Calculated properties

Formula; Space group; System; Method; Remark; Result
Li₂BaSiSTe₃; No. 8; -; PET-OMat-S (machine-learned potential); -; elastic Debye temperature 180.1 K
K₂NaI₃; No. 71; neutral Na vacancy (VNa), 30-atom simulation cell; HSE; doubtful; net spin moment of the cell 1 μB
MgAu₃Cu; No. 15; Mg-site Sn (SnMg), site fraction 1/6; GGA-PBEsol; -; substitution energy 1.12 eV
sodium gallate (NaGaO₂); No. 122; -; SCAN; doubtful: it includes the strain energy of another functional's geometry; formation energy -2.08 eV/atom
Sc₂Ti₂Sn₂O; No. 139; O-site F (FO), site fraction 1/5; r²SCAN+rVV10+SOC; -; density of states within about 0.4 eV of the Fermi level 0.843 states/eV per atom
MnSnS₄; -; neutral Mn vacancy (VMn) in a sheet, 36-atom simulation cell, with respect to the elemental phases; r²SCAN; -; formation energy 6.48 eV
BaSrPBr; No. 160; -; GGA-PBEsol; doubtful; static dielectric constant 13.6
TaRu2Ge; -; (100) film, about 8 Å thick (on the ordered crystal's own axes), with Os for the outermost Ru; LDA; -; work function 4.85 eV
TiPtS₄; No. 164; Pt-site Al (AlPt), site fraction 1/6; rVV10; -; density of states within about 0.4 eV of the Fermi level 0.290 states/eV per atom
CaMg₆La; No. 187; neutral Mg on the La site (MgLa), 48-atom simulation cell, with respect to the elemental phases; r²SCAN; -; formation energy 0.46 eV
Rh₃Cu₇; No. 12; (1 1 0) surface plane, film thickness 14.1 Å; PET-MAD-S 1.6 (machine-learned potential); -; surface energy 2.10 J/m2
Hf₂Mn₃Fe; -; (10-10) slab, slab thickness of about 12 Å, indexed in the ordered cell, Mn atoms nearest the surface replaced with Co; r²SCAN; doubtful; "density of states within about 0.2 eV of the Fermi level 0.826 states/eV per atom; spin polarisation near the Fermi level 1.16 %; largest spin moment on one atom 2.904 μB"